DFT results

A7 P, +1% uniaxial strain along [1-100], other dimensions held
functional: LDA
density of states within about 0.2 eV of the Fermi level: 0.168 states/eV per atom
mean Fermi velocity: 6.348 10⁵ m/s

Cu4ReTe3Se [No. 8]
functional: PBEsol
density of states within about 0.2 eV of the Fermi level: 0.810 states/eV per atom

TiCu3Al [No. 63]
functional: optB88-vdW
density of states within about 0.2 eV of the Fermi level: 0.450 states/eV per atom

BaPbScTiO6 [F-43m]
functional: MS-B86bl
density of states within about 0.2 eV of the Fermi level: 0.618 states/eV per atom
largest spin moment on one atom: 0.000 μB

ZrAg3 [P4/nmm]
functional: r²SCAN
density of states within about 0.2 eV of the Fermi level: 0.470 states/eV per atom

TaW6Mo [No. 123]
functional: r²SCAN
density of states within about 0.2 eV of the Fermi level: 0.349 states/eV per atom

Sc2Ni3 [No. 64]
functional: r2SCAN+rVV10
density of states within about 0.2 eV of the Fermi level: 0.671 states/eV per atom

MoTaS2Se2 [No. 187], -1.6% biaxial strain in the (0001) plane
functional: r2SCAN+D3(BJ)
density of states within about 0.2 eV of the Fermi level: 0.458 states/eV per atom

La3CuN3 [No. 123]
functional: rSCAN
density of states within about 0.2 eV of the Fermi level: 0.209 states/eV per atom

YRu [Pm-3m], -0.75% uniaxial strain along [111]
functional: r²SCAN
density of states within about 0.2 eV of the Fermi level: 0.672 states/eV per atom
mean Fermi velocity: 6.908 10⁵ m/s
energy relative to the unstrained cell: 0.286 meV/atom
uniaxial stress, positive in tension: -0.695 GPa

Ni2CuSn [No. 123]
functional: TPSS
density of states within about 0.2 eV of the Fermi level: 0.544 states/eV per atom
mean Fermi velocity: 4.672 10⁵ m/s

Pd5Cu [No. 123], on the lattice of Pd5Ag
functional: PBEsol
density of states within about 0.2 eV of the Fermi level: 1.846 states/eV per atom

GaMnIr2 [No. 123]
functional: PBEsol+SOC
density of states within about 0.2 eV of the Fermi level: 0.447 states/eV per atom
largest spin moment on one atom: 3.346 μB
largest orbital moment on one atom, in size: 0.092 μB

Cu3ZnTe4 [P-43m]
functional: r2SCAN+rVV10
density of states within about 0.2 eV of the Fermi level: 0.549 states/eV per atom

MnAgCuAl [No. 216], +2% biaxial strain in the (001) plane, other dimensions held
functional: PBEsol
density of states within about 0.2 eV of the Fermi level: 0.354 states/eV per atom
mean Fermi velocity: 7.565 10⁵ m/s
spin polarisation near the Fermi level: -11.39 %
largest spin moment on one atom: 3.597 μB
magnetocrystalline anisotropy (positive for an easy axis): 0.002 meV/atom
magnetocrystalline anisotropy per volume (positive for an easy axis): 0.018 MJ/m³

MoZrVS6 [No. 156]
functional: LDA
density of states within about 0.2 eV of the Fermi level: 0.400 states/eV per atom
spin polarisation near the Fermi level: 12.15 %
largest spin moment on one atom: 0.845 μB

Pb2ErNbO6 [Fm-3m]
functional: r²SCAN
density of states within about 0.2 eV of the Fermi level: 0.814 states/eV per atom
spin polarisation near the Fermi level: -99.80 %
largest spin moment on one atom: 2.900 μB

Ti3Sn [No. 221]
functional: rev-vdW-DF2
density of states within about 0.2 eV of the Fermi level: 1.506 states/eV per atom

FeMnPt3Ni [No. 99], at 6 GPa
functional: r2SCAN-L
remark: not the ground state
density of states within about 0.2 eV of the Fermi level: 1.072 states/eV per atom
spin polarisation near the Fermi level: -8.83 %
largest spin moment on one atom: 3.581 μB

CsRb3Cu2Sn2 [No. 6], -0.5% biaxial strain in the (010) plane
functional: r²SCAN
density of states within about 0.2 eV of the Fermi level: 0.670 states/eV per atom
energy relative to the unstrained cell: 0.224 meV/atom
mean in-plane stress, positive in tension: -0.143 GPa

RhPdP [No. 129]
functional: LDA
density of states within about 0.2 eV of the Fermi level: 0.157 states/eV per atom

MoRu5 [Cmmm]
functional: r2SCAN-L
density of states within about 0.2 eV of the Fermi level: 1.134 states/eV per atom

Mo4Ir3Ni3 [No. 156]
functional: PBEsol
density of states within about 0.2 eV of the Fermi level: 1.232 states/eV per atom
spin polarisation near the Fermi level: -2.55 %
largest spin moment on one atom: 0.208 μB

La2Cu2Cd [No. 71]
functional: PBEsol
density of states within about 0.2 eV of the Fermi level: 0.783 states/eV per atom

TaWAs2 [No. 44]
functional: r2SCAN+SOC
density of states within about 0.2 eV of the Fermi level: 0.420 states/eV per atom

LaFe2Zn2C [No. 123]
functional: r²SCAN
remark: doubtful: the run may have ended in a false, metastable or unconverged electronic or spin state
density of states within about 0.2 eV of the Fermi level: 0.612 states/eV per atom
spin polarisation near the Fermi level: -35.35 %
largest spin moment on one atom: 2.467 μB

Ni3Au2AgBi2 [No. 38]
functional: BLYP
density of states within about 0.2 eV of the Fermi level: 0.555 states/eV per atom

In [R-3m]
functional: r²SCAN
density of states within about 0.2 eV of the Fermi level: 0.457 states/eV per atom
mean Fermi velocity: 12.58 10⁵ m/s

HgSnZnSe3 [No. 156]
functional: r²SCAN
density of states within about 0.2 eV of the Fermi level: 0.203 states/eV per atom

LaIrFeB2 [No. 119]
functional: r2SCAN+rVV10
density of states within about 0.2 eV of the Fermi level: 0.377 states/eV per atom

ScTiPd6 [P4/mmm], +2% biaxial strain in the (001) plane, other dimensions held
functional: r²SCAN
remark: doubtful
density of states within about 0.2 eV of the Fermi level: 0.469 states/eV per atom

MnInF6 [No. 166]
functional: optB88-vdW
density of states within about 0.2 eV of the Fermi level: 0.160 states/eV per atom
spin polarisation near the Fermi level: -9.67 %
largest spin moment on one atom: 2.447 μB